{"compound": "ZrSiO4", "space_group": "I41/amd", "system": "Al on Si's site next to a vacancy of O, charge 0, spin 1/2, about Cs symmetry, nucleus: Zr with 7 O at 2.09 to 2.23 Å, 3.07 Å from the atom with the most spin", "method": "DFT-HSE06", "f-orbital spin population in the atom's PAW sphere [electrons]": 0.001}